SrRu2As2 in I4/mmm by r²SCAN -> net magnetic moment μ 0.00 μ_B/atom
Ra(NO3)2 in P-1 by r2SCAN+rVV10 -> net magnetic moment μ 0.00 μ_B/atom
Ta8Pt2C7 in P-3m1, No. 164 by r²SCAN -> net magnetic moment μ 0.00 μ_B/atom
Hf4TlInPbB2N in R3m, No. 160 by r²SCAN -> net magnetic moment μ 0.00 μ_B/atom
Lu7Pt16Cu8Si in P4/mmm, No. 123 by r²SCAN -> net magnetic moment μ 0.00 μ_B/atom
AlSiCN in Pmc2_1, No. 26 by r²SCAN -> net magnetic moment μ 0.00 μ_B/atom
Mn9Pd10Ge8 in Cm by r²SCAN -> net magnetic moment μ 0.94 μ_B/atom
LiLa3MgO6 in R-3c, No. 167 by r²SCAN -> net magnetic moment μ 0.00 μ_B/atom